First-principles data

Q: What does rev-vdW-DF2 give for neutral antisite As on the P sublattice in monoclinic B$_2$PAs (Cm, #8) (under +1.2% of biaxial strain in the (10-10) plane ({211} on the underlying cubic axes), 36-atom cell, from the pure elements) (remark: doubtful: it includes the strain energy of another functional's geometry)?
A: The formation enthalpy is 0.79 eV.

Q: What does HSE06 give for a neutral O interstitial in SrRuIrO6 (P312) (27-atom cell) (remark: doubtful)?
A: The calculated width of the largest electronic gap close to E$_F$ is 1.515 eV, the calculated E$_{LUMO}$ − E$_{HOMO}$ is 1.515 eV, the total spin magnetic moment of the cell is 3 Bohr magnetons and the maximum spin magnetic moment on a single atom is 1.991 Bohr magnetons.

Q: What does PBEsol give for tetragonal TaPt (P4/mmm, #123)?
A: The N(E) within ~0.2 eV of E$_F$ is 0.541 states/eV per atom and the average v$_F$ is 6.565 10⁵ m/s.

Q: What does TM give for Ta substituting for Nb in hexagonal ZrNbAlC (P6$_3$mc, #186) (1 in 8) (remark: doubtful: it includes the strain energy of another functional's geometry)?
A: The substitution energy E$_{sub}$ is -0.02 eV.

Q: What does LDA give for Se substituting for N in Mg3AuN (Pm-3m) (1 in 8)?
A: The N(E) within ~0.4 eV of E$_F$ is 0.318 states/eV per atom.

Q: What does r2SCAN give for a neutral missing Te atom in tetragonal Cs$_2$TeI$_4$ (I4/mmm, #139) (28-atom cell)?
A: The calculated E$_{LUMO}$ − E$_{HOMO}$ is 0.000 eV.

Q: What does MACE-MPA-0 (machine-learned potential) give for the orthorhombic TiIrO$_4$(100) surface (Pmn2$_1$, #31) (9.2 Å film)?
A: The γ$_{surf}$ is 1.49 J m-2.

Q: What does r2SCAN give for Se substituting for P in KMoPO5Cl (P4/nmm) (1 in 4)?
A: The a is 6.466 Å, the cell length c is 7.504 Å, the average distance from the dopant site to its 4 nearest neighbors is 1.935 Å and the relative variation of the volume per atom is 2.322 %.